copper (Fm-3m), substitutional-interstitial Ni-N pair (Ni on the Cu site), 108-site cell, d_pair = 4.04 Å, 1 host neighbor in common, CN(N–Cu) = 6; r2SCAN meta-GGA; shortest N-Cu interatomic distance: 1.91 Å